Computed values

We ran rev-vdW-DF2 on an ordered monolayer of the sulfonic acid C12H26O3S (R-SO3H → RSO3* + H*, R = dodecyl, H* on a surface anion) on uncovered (110) surface of SnO2 with the rutile structure (coverage 4.66 molecules nm⁻², 2 per surface cell) (remark: sensitive to the slab's thickness; not every molecule is bonded to the surface) and found that its number of gauche bonds in the tails is 0 per cell, its mean number of bonds to the surface is 1 per molecule and its mean bond length from the molecule's O to the surface's Sn is 2.16 Å.
When an ordered monolayer of the alkene C20H40 (Si-H* + R-CH=CH2 → Si-CH2CH2R*, R = octadecyl) on H–Si(110) (one H on each surface Si) (coverage 4.79 molecules nm⁻², 2 per surface cell) is calculated with rev-vdW-DF2, the number of gauche bonds in the tails is 0 per cell, the mean number of bonds to the surface is 1 per molecule and the mean bond length from the molecule's C to the surface's Si is 1.92 Å.
We ran rev-vdW-DF2 on an ordered monolayer of the phosphonic acid C11H26NO3P (R-PO(OH)2 → RPO3H* + ½ H2, R = 11-aminoundecyl) on bare Ta(110) (5.21 molecules per nm², 2 per cell) and found that its number of gauche bonds in the tails is 0 per cell, its mean number of bonds to the surface is 3 per molecule and its mean bond length from the molecule's O to the surface's Ta is 2.27 Å.
When an ordered monolayer of the carboxylic acid C12H24O2 (R-COOH → RCOO* + H*, R = undecyl, H* on a surface anion) on bare (10-10) surface of AlN (coverage 4.32 molecules nm⁻², 2 per surface cell) is calculated with rev-vdW-DF2, the number of gauche bonds in the tails is 0 per cell, the mean number of bonds to the surface is 1.5 per molecule and the mean bond length from the molecule's O to the surface's Al is 1.84 Å.
When an ordered monolayer of the phosphonic acid C8H19O3P (R-PO(OH)2 → RPO3H* + H*, R = octyl, H* on a surface anion) on bare tetragonal SrTiO3(001), SrO-ended (coverage 4.95 molecules nm⁻², 3 per surface cell) is calculated with rev-vdW-DF2, the number of gauche bonds in the tails is 0 per cell, the mean number of bonds to the surface is 3 per molecule and the mean bond length from the molecule's O to the surface's Sr is 2.64 Å.
We ran rev-vdW-DF2 on an ordered monolayer of the thiol C4H10S (R-SH → RS* + ½ H2, R = butyl) on bare (100) surface of TiC (coverage 4.29 molecules nm⁻², 2 per surface cell) and found that its number of gauche bonds in the tails is 0 per cell, its mean number of bonds to the surface is 4 per molecule, its mean bond length from the molecule's S to the surface's C is 1.79 Å and its mean bond length from the molecule's S to the surface's Ti is 2.81 Å.
We ran rev-vdW-DF2 on an ordered monolayer of the carboxylic acid C12H22O2 (R-COOH → RCOO* + ½ H2, R = undec-10-enyl) on pristine (111) facet of Ir (coverage 5.24 molecules nm⁻², 1 per surface cell) and found that its number of gauche bonds in the tails is 0 per cell, its mean number of bonds to the surface is 2 per molecule and its mean bond length from the molecule's O to the surface's Ir is 2.11 Å.
We ran rev-vdW-DF2 on an ordered monolayer of the amine C12H27N (R-NH2 → RNH2*, R = dodecyl) on pristine (10-10) facet of Ru (coverage 4.36 molecules nm⁻², 1 per surface cell) and found that its number of gauche bonds in the tails is 0 per cell, its mean number of bonds to the surface is 1 per molecule and its bond length from the molecule's N to the surface's Ru is 2.22 Å.
We ran rev-vdW-DF2 on an ordered monolayer of the carboxylic acid C12H24O2 (R-COOH → RCOO* + ½ H2, R = undecyl) on bare Au(111) (3.92 molecules per nm², 2 per cell) (remark: without the herringbone reconstruction) and found that its number of gauche bonds in the tails is 0 per cell, its mean number of bonds to the surface is 2 per molecule and its mean bond length from the molecule's O to the surface's Au is 2.25 Å.
When an ordered monolayer of the sulfonic acid C8H18O3S (R-SO3H → RSO3* + H*, R = octyl, H* on a surface anion) on clean (1-102) facet of α-phase Al2O3 (coverage 4.11 molecules nm⁻², 1 per surface cell) is calculated with rev-vdW-DF2, the number of gauche bonds in the tails is 0 per cell, the mean number of bonds to the surface is 2 per molecule and the mean bond length from the molecule's O to the surface's Al is 1.90 Å.
When an ordered monolayer of the aminosilane C15H36N2Si (O-H* + R-SiMe2(NMe2) → O-SiMe2R* + HNMe2, R = 11-aminoundecyl) on (0001) face of beta-Si3N4 covered with 6.0 OH and 6.0 NH per nm² (coverage 2 molecules nm⁻², 1 per surface cell) is calculated with rev-vdW-DF2, the number of gauche bonds in the tails is 0 per cell, the mean number of bonds to the surface is 1 per molecule and the bond length from the molecule's Si to the surface's O is 1.68 Å.